DFT results

[r2SCAN] V5ZnC2 (space group Immm): E_f = -0.42 eV per atom
[r2SCAN] Fe2MnNi4 (space group Imm2) (remark: doubtful: it relaxed to a cell whose proportions differ from the given one's by over 8%): E_f = -0.04 eV per atom
[r2SCAN] MgTaPtAu (space group I-4m2): E_f = -0.52 eV per atom
[vdW-DF2] K3Rb3H4Cl2 (space group C2): E_f = -0.96 eV per atom
[LDA] Hg6S4SeTe (space group P3m1) (remark: doubtful: it includes the strain energy of another functional's geometry): E_f = -0.21 eV per atom
[TM] Ga2Bi2Te5 (space group P-3m1) (remark: doubtful: it includes the strain energy of another functional's geometry): E_f = -0.21 eV per atom
[rev-vdW-DF2] VCrPt2 (space group P4/mmm) (remark: doubtful: it includes the strain energy of another functional's geometry): E_f = -0.34 eV per atom
[SevenNet-0 (machine-learned potential)] LaCN2F (space group Cmcm): E_f = -1.75 eV per atom
[HSE06] Nb2MoRu (space group P4/mmm) (remark: doubtful: it includes the strain energy of another functional's geometry): E_f = -0.37 eV per atom
[mBEEF] cadmium metasilicate (space group R-3c): E_f = -2.03 eV per atom; vs observed: CdSiO3 (monoclinic, P21/c): formation enthalpy = -1189 kJ/mol, or -2.465 eV/atom (298 K)
[HSE06] Mn5Fe2Co7 (space group P4/mmm) (remark: doubtful: the cell isn't fully relaxed): E_f = -0.19 eV per atom
[PET-OMat-S (machine-learned potential)] K2AgCoCl6 (space group P-3m1): E_f = -1.29 eV per atom
[TPSS] MnFePtNi (space group Pmmm) (remark: doubtful: it includes the strain energy of another functional's geometry): E_f = -0.19 eV per atom
[SevenNet-l3i5 (machine-learned potential)] LaIrRhPt3 (space group Imma): E_f = -0.61 eV per atom
[r2SCAN+D3(BJ)] VPt3Se6Te2 (space group P3m1) (remark: doubtful: it includes the strain energy of another functional's geometry): E_f = -0.50 eV per atom
[PBEsol] BeCuGaSe3 (space group Cm), Cm ordered phase, 57% dissimilar pairs (remark: doubtful: it relaxed to a cell whose proportions differ from the given one's by over 8%): E_f = -0.52 eV per atom
[PBEsol] FeCo6Sb (space group P4/mmm): E_f = 0.05 eV per atom
[HSE06] Ta4IrCu3 (space group Pmmm): E_f = -0.06 eV per atom
[r2SCAN] Rb6Fe2O5 (space group Cm): E_f = -1.44 eV per atom
[PET-OMat-S (machine-learned potential)] Ta7Ni (space group Im-3m): E_f = 0.01 eV per atom
[MACE-MPA-0 (machine-learned potential)] FeAu2Ag6 (space group C2/m): E_f = 0.09 eV per atom
[PBEsol] PtTeSe (space group Pmn21): E_f = -0.24 eV per atom
[rev-vdW-DF2] Ti3Se4Te2 (space group C2/m): E_f = -1.01 eV per atom
[LDA] Nb3Cr3Ge2 (space group R32) (remark: doubtful: it includes the strain energy of another functional's geometry): E_f = -0.20 eV per atom
[HSE06] Ba4C2N4Br2ICl (space group P1): E_f = -1.57 eV per atom
[SCAN] Hf4SnS10 (space group C2/m) (remark: doubtful: it includes the strain energy of another functional's geometry): E_f = -1.51 eV per atom
[BEEF-vdW] Ni5Ge (space group C2/m) (remark: doubtful: it includes the strain energy of another functional's geometry): E_f = -0.14 eV per atom
[rVV10] C10H12P2O8S2 (space group P-1): E_f = -0.36 eV per atom
[SCAN+rVV10] Ti2Mn2Ir2AlGe (space group P-4m2) (remark: doubtful: it includes the strain energy of another functional's geometry): E_f = -0.77 eV per atom
[r2SCAN] HfNbIr6 (space group Fm-3m): E_f = -0.80 eV per atom
[r2SCAN] LiSeO2F (space group P21/m): E_f = -1.63 eV per atom
[r2SCAN] Ta2Pd2AlIn (space group P-4m2): E_f = -0.21 eV per atom